First-principles data

With DFT (LDA), we obtain for a neutral germanium vacancy (V_Ge) (site 2 of 5) in Sn₂Si₄CGe₅ [No. 1] (24-atom cell, from the pure elements) (remark: doubtful: it includes the strain energy of another functional's geometry) an energy of formation of 1.60 eV.
With PBEsol+D3(BJ), we obtain for a nanosheet of BiSbTe₃ [No. 12] (1 layer) an ionization potential (IP) of 5.16 eV.
Calculations on the (001) surface plane of OsSbS [No. 14] (5.8 Å film) with DFT-PBEsol yield a surface formation energy of 1.34 J/m2.
Calculations on the (100) surface of Nb2CrMnP2 [Pmn21] (5.3 Å film) with DFT-PBEsol yield a surface formation energy of 2.80 J/m2.
With DFT-PBEsol, we obtain for the (112̄0) surface plane of CsCrS₂ [No. 166] (5.5 Å film) a magnetization M of 0.54 μB per atom.
Measurements on undoped SrTiO3 (Pm-3m) find a band gap of 3.2 eV (298 K). Calculations on N substituting for O (site 2 of 2) in SrTiO3 [P4/mmm] (under +1% of biaxial strain in the (001) plane, 1 in 18) with DFT-PBE yield a theoretical largest energy gap near the Fermi level of 0.953 eV and a theoretical gap between the highest occupied and lowest unoccupied levels of 0.371 eV.
Calculations on the (11-20) surface of InGaN2 [P3m1] (10.1 Å film) with PBE+D4 (remark: doubtful: it includes the strain energy of another functional's geometry) yield a surface formation energy of 1.58 J/m2.
Calculations on the (010) surface plane of Ga₃PAs₂ [No. 44] (11.8 Å film) with DFT-r2SCAN yield a conduction band minimum below the vacuum level of 3.98 eV.